{"compound": "O vacancy with added H near the amorphous Al₂O₃/amorphous SiO₂ interface", "system": "at a depth of 2.6 Å in amorphous Al₂O₃ from interface 1", "method": "DFT (r2SCAN)", "remark": "one site in one model; a metastable level in HSE06; the glass itself may hold the carrier; the passivant doesn't stay bonded at the defect; the same calculation in HSE06 missed its lab check", "Et − Ev (+2/+1), a-Al₂O₃ [eV]": 0.03}